First-principles data

compound  system  functional  remark  top-interface CBO shift from the stoichiometric-interface value [eV]
short-circuited W(110)/Hf0.5Zr0.5O2(001)/W(110) capacitor with a polar Pca2_1 film  8 cation planes thick, ordered alloy, bcc W strained to fit the film, abrupt single-domain model, polarization counted from cubic fluorite, with 1/2 O removed and 1/2 N added for each outermost cation at its top interface, polarized toward the top interface  TASK on r²SCAN+rVV10 geometries  not checked against measurements  -0.82
a shorted capacitor of polar (Pca21) Hf0.5Zr0.5O2 (001) between Ta-ended TaN(111) electrodes  8 cation planes thick, ordered alloy, rock-salt TaN strained to fit the film, abrupt single-domain model, polarization counted from cubic fluorite, with 1 O added for each outermost cation at its top interface, polarized away from the top interface  r²SCAN+rVV10  not checked against measurements; an electrode reconstructed in the reference capacitor  -0.13
short-circuited Mo(110)/Hf0.5Zr0.5O2(001)/Mo(110) capacitor with a polar Pca2_1 film  8 cation planes thick, ordered alloy, bcc Mo strained to fit the film, single domain, polarization counted from cubic fluorite, with Sn in place of all the outermost cations at its top interface, polarized away from the top interface  RPBE on r²SCAN+rVV10 geometries  not checked against measurements; an interface reacted  0.79
polar tetragonal (P4mm) PbTiO3(001) slab between the (001) faces of two short-circuited platinum electrodes  17 cation planes thick, ending in PbO, fcc Pt strained to fit the film, abrupt single-domain model, with Ba in place of all the outermost cations at its top interface, polarized away from the top interface  PBEsol on r²SCAN+rVV10 geometries  not checked against measurements  0.18